Calculated properties

Within r2SCAN+rVV10, C8H6O2N2S4 (space group P-1) is found to have a ⟨q_Bader⟩(C) of 0.40 e, a ⟨q_Bader⟩(H) of 0.08 e, a ⟨q_Bader⟩(O) of -1.19 e, a ⟨q_Bader⟩(N) of -1.29 e and a ⟨q_Bader⟩(S) of 0.31 e.
Ba4GaPd (space group C2/c) was studied in r2SCAN, where its ⟨q_Bader⟩(Ba) equals 0.89 e, its ⟨q_Bader⟩(Pd) equals -1.50 e and its ⟨q_Bader⟩(Ga) equals -2.04 e.